Simulation summary

low-density non-crystalline InGaZnO4 (mass density 5.53 g/cm³), O atom (bonded to 2 In and 1 Zn at 1.90 to 2.16 Å), defect-free, melt-quenched sample 4 by LAK on r2SCAN geometries (remark: such values missed their lab check; a learned potential made the glass) => quadrupole coupling C_Q of ¹⁷O 4.46 MHz